clean Rh(111), surface Rh atom (bonded to 9 Rh, and to Cl of the adsorbate; 0.1 Å above the adsorbate-free surface's top heavy atom; one of 7 alike) beside the adsorbed product of the step WCl4* → WCl3* + Cl* (earlier: WCl5 dissociates at its bond to Cl), adsorbate coverage of 1.01 per nm² / r²SCAN on r²SCAN+rVV10 geometries (remark: the product may have lower forms) / net Bader charge of the rhodium atom in the ground state: 0.06 e / Bader charge on Rh in the core-hole state, including the charge of the hole: -0.07 e / spread of initial-state Rh 3d5/2 binding-energy shifts over like sites (maximum minus minimum): 0.11 eV
interstitially incorporated Rh in amorphous ZrO$_{2}$, q = 0, ensemble mean over amorphous models, lowest-energy site in each / r2SCAN (remark: a learned potential made the glass) / QTAIM charge of Rh: 0.22 e / spin moment of the whole cell (N↑ − N↓): 1 μB